| Crystal | Space group | Functional | Result |
|---|---|---|---|
| SrCaPdAg | No. 216 | r2SCAN | Fermi-level DOS projected onto Sr 4d orbitals (per eV per Sr atom) 0.80; Fermi-level DOS projected onto Ca 3d orbitals (per eV per Ca atom) 0.48; Fermi-level DOS projected onto Pd 4d orbitals (per eV per Pd atom) 0.093; Fermi-level DOS projected onto Ag 4d orbitals (per eV per Ag atom) 0.020 |
| MnCo | No. 221 | r2SCAN | Fermi-level DOS projected onto Mn 3d orbitals (per eV per Mn atom) 0.63; Fermi-level DOS projected onto Co 3d orbitals (per eV per Co atom) 0.67 |
| Mg2Ag3Ga2 | C2/m | r2SCAN | Fermi-level DOS projected onto Ag 4d orbitals (per eV per Ag atom) 0.041; Fermi-level DOS projected onto Ga 4s orbitals (per eV per Ga atom) 0.039; Fermi-level DOS projected onto Ga 4p orbitals (per eV per Ga atom) 0.47 |
| Y5Ag4Ga | No. 123 | r2SCAN | Fermi-level DOS projected onto Y 4d orbitals (per eV per Y atom) 0.77; Fermi-level DOS projected onto Ag 4d orbitals (per eV per Ag atom) 0.056; Fermi-level DOS projected onto Ga 4s orbitals (per eV per Ga atom) 0.022; Fermi-level DOS projected onto Ga 4p orbitals (per eV per Ga atom) 0.33 |
| FeRhAs6 | No. 12 | r2SCAN | Fermi-level DOS projected onto Fe 3d orbitals (per eV per Fe atom) 0.16; Fermi-level DOS projected onto Rh 4d orbitals (per eV per Rh atom) 0.020; Fermi-level DOS projected onto As 4s orbitals (per eV per As atom) 0.004; Fermi-level DOS projected onto As 4p orbitals (per eV per As atom) 0.029 |
| Ta4VRu5 | No. 123 | r2SCAN | Fermi-level DOS projected onto Ta 5d orbitals (per eV per Ta atom) 0.91; Fermi-level DOS projected onto V 3d orbitals (per eV per V atom) 1.04; Fermi-level DOS projected onto Ru 4d orbitals (per eV per Ru atom) 0.66 |
| ScNi2Ge | No. 194 | r2SCAN | Fermi-level DOS projected onto Sc 3d orbitals (per eV per Sc atom) 0.58; Fermi-level DOS projected onto Ni 3d orbitals (per eV per Ni atom) 0.34; Fermi-level DOS projected onto Ge 4s orbitals (per eV per Ge atom) 0.017; Fermi-level DOS projected onto Ge 4p orbitals (per eV per Ge atom) 0.39 |
| SrAgAu2Zn | No. 119 | r2SCAN | Fermi-level DOS projected onto Sr 4d orbitals (per eV per Sr atom) 0.47; Fermi-level DOS projected onto Ag 4d orbitals (per eV per Ag atom) 0.041; Fermi-level DOS projected onto Au 5d orbitals (per eV per Au atom) 0.068; Fermi-level DOS projected onto Zn 3d orbitals (per eV per Zn atom) 0.005 |